Simulation summary

Formula	Space group	Method	Mean surface energy of the equilibrium shape [J/m²]	Share of the equilibrium shape on its main form of face [%]	Flatness of the equilibrium shape	Elongation of the equilibrium shape	Sphericity of the equilibrium shape	Formation energy of a 5 nm particle [eV per atom]
monoclinic zirconium tritelluride (ZrTe3)	P2_1/m	optB88-vdW	0.35	44	1.7	1.91	0.79	-0.619